Simulation summary

| Crystal | Symmetry | Case | Method | Remark | Migration barrier for diffusion along [100] (without zero-point energy) [eV] | Migration barrier for diffusion along [100] (with zero-point energy from r2SCAN) [eV] |
|---|---|---|---|---|---|---|
| titanium disilicide | Fddd, orthorhombic | P hopping between interstitial positions, at rest P takes a site of Si and pushes that atom out, with a the shortest axis and c the longest | RPBE on rescaled r2SCAN geometries | not checked against measurements; a lower, broken-up form of the interstitial isn't counted; an unconverged hop may be higher; the path seems to pass a lower site, so the real barrier is higher | 0.15 | 0.14 |